| Crystal | Symmetry | System | Method | Remark | Result |
|---|---|---|---|---|---|
| BaMg2Bi2 | P-3m1 | uniaxial strain ∥ [0001]: -1.2% | DFT-LDA | - | lowest zone-center optical phonon frequency (negative if imaginary) 52.65 1/cm |
| TaVC2 | P4/mmm | - | DFT (PBE) | without LO-TO splitting | highest Γ-point phonon frequency 673 1/cm |